At the r²SCAN level, Os impurity in cubic rhodium aluminide (Pm-3m, #221) (chemical-potential range limited by precipitation of the pure elements or by vacancies forming spontaneously, without other compounds as competing phases) (remark: this method missed its lab check; this route is in doubt) shows an equilibrium activation energy for diffusion by the Al vacancy mechanism, relative to its most stable site (Rh-rich limit) of 3.61 eV and an equilibrium activation energy Q for diffusion via Al vacancies in the Al-rich limit, measured from its lowest-energy site of 8.96 eV.
According to optB86b-vdW on r2SCAN geometries, dissolved Cr in AuAl2 (Fm-3m) (rich limits set by the pure elements or spontaneous vacancies, ignoring other compounds) (remark: the same calculation in r2SCAN missed its lab check) has an equilibrium activation energy for diffusion by the Al vacancy mechanism, relative to its most stable site (Au-rich limit) of 2.07 eV and an equilibrium activation energy Q for diffusion via Al vacancies in the Al-rich limit, measured from its lowest-energy site of 2.77 eV.